Calculated properties

Crystal; Symmetry; Method; Remark; Calculated bandgap energy [eV]
Pr2Ni2Sn; Immm; r²SCAN; 4f levels left out; 0.0
C4H8N10O2; P-1; HSE06; -; 3.1
Rh2InSi2; I4/mmm; r²SCAN; -; 0.0
RbVF4; Cmmm; HSE06; -; 3.6